DFT results

Crystal; Symmetry; Case; Functional; Formation energy per atom [eV atom⁻¹]
Nb2V2Pt; Pm; Pm order with 52% unlike pairs; PET-MAD-S 1.6 (machine-learned potential); -0.21
WTi₈; I4/mmm; -; r2SCAN meta-GGA; 0.09